Simulation summary

Sn solute atom at the [001] symmetric tilt Σ5 (310) grain boundary in face-centred cubic Ir, solute coverage of one atom per 0.94 nm² / r2SCAN (remark: this method missed its lab check) / E_seg at the most favorable segregation site, relative to a substitutional site in bulk Ir (negative if bound) -1.11 eV